First-principles data

* N_O defect in amorphous InGaZnO4, oxygen position formerly bound to gallium (1.89 Å), zinc (1.95 Å) and indium (2.12 Å): HISS (remark: a learned potential made the glass; not checked against measurements, and a related check on crystals missed; a single hole may be bound too weakly; one site in one model; includes a lasting rearrangement of the glass) effective U parameter (correlation energy) 0.43 eV
* alpha-quartz silicon(IV) oxide, iron incorporated on the silicon sublattice (FeSi), charge -2, spin 2, about C2 symmetry, nucleus: Si with 4 O at 1.55 to 1.65 Å, 3.14 Å from the atom with the most spin, mean of 2 alike: HSE06 site spin magnetisation (Voronoi-cell integration) 0.008 electrons, s-orbital spin population in the atom's PAW sphere 0.001 electrons, net p-electron spin within the atom's projector augmented-wave sphere 0.003 electrons, d-projected spin magnetization within the atom's PAW sphere 0.003 electrons
* OH-terminated amorphous Al2O3 (7.2 OH nm⁻²), reaction O-H* + Mo(MeCp)(CO)2(NO) → O-Mo(CO)2(NO)* + MeCpH (Mo(MeCp)(CO)2(NO) = dicarbonyl(methylcyclopentadienyl)(nitrosyl)molybdenum) at a full inhibitor layer of aniline (bound by aniline + OH* → C6H6N* + H2O; 4.5 per nm²), less one molecule per cell,, 1.11 nm² periodic slab, gas held at 10 Pa: transition-state theory on rev-vdW-DF2//r2SCAN+rVV10 (remark: not checked against measurements; from a constrained structure, not a true saddle; one patch of a glass that a learned potential made; the slab has a lower form; with estimated vibrations) log10 of the surface reaction rate constant relative to the adsorbed state, k in s⁻¹, T = 250 °C -35.5
* Si3N4(0001) (β phase, NH2: 6.0 nm⁻², NH: 6.0 nm⁻²), Ta atom (in Cl4H5HfN3Ta; bonded to 2 N and 4 Cl) of the adsorbed product of the step Hf-N-H* + TaCl5 → Hf-N-TaCl4* + HCl (earlier: HfCl4 binds at N-H and loses Cl as HCl, then NH3 replaces the grafted group's Cl with NH2, releasing HCl (three times)), adsorbed at a surface density of 0.67 × 10¹⁴ per cm²: r2SCAN on r2SCAN+rVV10 geometries (remark: the product may have lower forms) Bader charge on Ta in the ground state 2.59 e, Ta Bader charge (core-hole state, incl. hole charge) 2.31 e, increase in the adsorbate's Bader electron population with the core hole (an overestimate of the charge transfer) 0.19
* dissociation of C4H6NO4⁻ into H⁺ and C4H5NO4²⁻ in water, ligand, in any protonation state: iminodiacetate: LC-ωPBE-D3(BJ)/SMD//B3LYP-D4 with no outer waters and a literature proton hydration energy (remark: the same calculation in ωB97M-V/SMD missed its lab check; the method's mean absolute error on like measurements is 3.8 log units) pKa (25 °C) 13.5
* splitting of surface-bound AlH2(acac) into AlH2 and acac adsorbates on the Al3Sc(111) surface terminated by aluminum and scandium, acac: acetylacetonate: harmonic transition-state theory on rev-vdW-DF2 (remark: this method missed its lab check on barriers) log10 of the rate constant of the forward reaction in s⁻¹ at 200 °C 10.2, log10 of the rate constant of the forward reaction in s⁻¹ at 300 °C 10.7, log10 of the rate constant of the forward reaction in s⁻¹ at 400 °C 11.1, log10 of the site-normalized backward rate constant in s⁻¹ at unit coverages, 300 °C 9.0, reactive sticking coefficient at 300 °C (log10) 0.0
* indium monophosphide, germanium incorporated on the indium sublattice neighboring an indium vacancy defect (GeIn–VIn), minimum-energy geometry along the jump path: HSE06 (remark: the same calculation in r2SCAN missed its lab check) trace of the relaxation volume tensor for q = -2, EF at the VBM -31.7 Å3, V_rel (q = -2, EF = CBM) -60.1 Å3
* O vacancy near the interface of HfO2 on SiO2 on Si(001), 0.1 Å into the amorphous HfO2 from interface 2, the first interface of SiO2 with HfO2, at a site bonded to 2 Hf + 1 Si: HSE06 (remark: one site in one model; the glass itself may hold the carrier; a nearby site is lower; a lower state of another sort isn't counted; the defect moves or rebonds away from this site; includes a wider rearrangement of the stack; not converged with the cell's size; a lower structure may be missing; this method missed its lab check) E(+2/0) − EV, with EV of Si 0.96 eV, trap depth below the Si conduction band, +2/0 transition 0.16 eV, +2/0 trap level above the valence band edge of amorphous SiO2 4.47 eV, conduction band minimum of amorphous SiO2 minus the (+2/0) charge transition level 3.00 eV, +2/0 trap level above the valence band edge of amorphous HfO2 4.16 eV, conduction band minimum of amorphous HfO2 minus the (+2/0) charge transition level 1.39 eV
* 2L In2S3 (α-In2Se3 type, fourfold sides inward, AcBbA BcCaB), bottom-up stacking notation, uppercase anions, clamped-ion calculation with symmetric dual-gate doping and 300 K carriers: rev-vdW-DF2 (remark: not checked against measurements; rough if the carriers fill a light pocket) Fermi level relative to the valence band maximum at a hole density of 3×10¹³ cm⁻² 41 meV, Fermi level relative to the valence band maximum at a hole density of 1×10¹³ cm⁻² 70 meV, Fermi level relative to the valence band maximum at a hole density of 0.3×10¹³ cm⁻² 101 meV, Fermi level position with respect to the CBM for 0.3×10¹³ electrons/cm² 31 meV, Fermi level position with respect to the CBM for 1×10¹³ electrons/cm² 98 meV, Fermi level position with respect to the CBM for 3×10¹³ electrons/cm² 295 meV
* yttrium replacing hafnium paired with a vacancy of oxygen at the 180-degree domain wall on (110) in polar orthorhombic (Pca21) HfO2, with the tetragonal pattern reversed and the polar layers in register, charge +1, defect at (0, 0, 0) and (0.25, -0.25, 0.25) of the non-polar parent's cell, 3-fold O site, one defect per 73 Å² of wall: PBEsol on r2SCAN+rVV10 geometries (remark: not checked against measurements; uncorrected for its images' field, which can attract the wall) domain-wall binding energy of the defect (positive = bound) 1.001 eV, abs(E_domain 1 − E_domain 2) of the defect 0.001 eV
* RuAl(110) (clean surface), C atom (bonded to 3 H and C) of intact adsorbed Pt(MeCp)Me3, adsorbed at a surface density of 1.00 × 10¹⁴ per cm²: RPBE ΔSCF on r2SCAN+rVV10 geometries (remark: its lab check passed, but had no case like this; partly dissociated, with a bond stretched by over 18%; at best metastable, as a reacted form is lower) C 1s core-level binding energy (CLBE, Fermi-level reference, aligned to one measured peak) 284.69 eV
* amorphous SiO2 on (010) β-Ga2O3, model's 12 Ga atoms bonded to five O in the β-Ga2O3 in a stack: PBEsol on HSE06 geometries (remark: atoms' shifts narrowly missed their lab check; one small model of the interface) mean initial-state Ga 2p binding-energy shift (relative to the mean line inside the β-Ga2O3) 0.11 eV, lowest initial-state Ga 2p binding-energy shift (relative to the mean line inside the β-Ga2O3) -0.40 eV, highest initial-state Ga 2p binding-energy shift (relative to the mean line inside the β-Ga2O3) 0.61 eV